Simulation summary

hexagonal CdLiBO3 in P-6, In substituting for Cd (In_Cd), substituted fraction x = 1/6; TASK (remark: doubtful); total magnetic moment per cell 0.481 μB; maximum site-projected spin moment 0.165 μB